BaCaZn [P4/mmm], Sr_Ba defect, x_Sr = 25% by WC -> average DOS within approximately ±0.4 eV of the Fermi level 0.909 states/eV per atom
Ba4Ca5 [I4/mmm], La_Ba defect, 1 in every 12 substituted by GGA-PBEsol -> average DOS within approximately ±0.4 eV of the Fermi level 1.550 states/eV per atom
IrPt3Ge4 [Pm] by r²SCAN -> average DOS within approximately ±0.4 eV of the Fermi level 0.253 states/eV per atom
CrTi2MoN4 [P3m1] by GGA-PBEsol -> average DOS within approximately ±0.4 eV of the Fermi level 0.586 states/eV per atom
TiTaAlC [P-6m2] by HISS -> average DOS within approximately ±0.4 eV of the Fermi level 0.235 states/eV per atom
BaSrPtZn [R3m], neutral Sr_Pt defect, 28 atoms per supercell by HSE -> average DOS within approximately ±0.4 eV of the Fermi level 0.666 states/eV per atom
Pd14PtAu18 [C2/m] by GGA-PBEsol -> average DOS within approximately ±0.4 eV of the Fermi level 0.795 states/eV per atom
PdSbF6 [Fm-3m], neutral Pd interstitial, 32-atom cell by GGA-PBEsol -> average DOS within approximately ±0.4 eV of the Fermi level 0.749 states/eV per atom